| Crystal | Space group | Case | Functional | Remark | Result |
|---|---|---|---|---|---|
| MoWCo4Ni2 | No. 65 | (010) in-plane biaxial strain of +1.2% | HSE12+SOC | - | density of states N(E) averaged over approximately E_F ± 0.2 eV 0.331 states/eV per atom |
| Cd3Mg2S3Te2 | No. 119 | - | DFT (PBEsol) | doubtful | m_h* (harmonic average over directions) 0.606 m_e |
| LiZnBN2 | No. 119 | - | DFT (r2SCAN) | - | average volume per atom 12 Å3/atom |
| Fe3Co3Pt2 | Fmmm | -1.5% biaxial strain in the (010) plane | hybrid DFT (HSE06) | doubtful: the cells may be in different spin or electronic states, so their differences needn't come from the stated change | density of states N(E) averaged over approximately E_F ± 0.2 eV 0.345 states/eV per atom; electron spin polarization in an energy window around E_F -55.39 %; max. atomic spin moment m_s 3.363 μB |